{"formula": "CuMnVO4", "sg": "Cmcm", "xc": "r²SCAN+U", "magnetization M [Bohr magnetons per atom]": 0.00}
{"formula": "gamma-B", "case": "(012) facet", "xc": "r2SCAN", "remark": "perhaps lowered by a distortion", "surface energy σ [J m-2]": 2.45}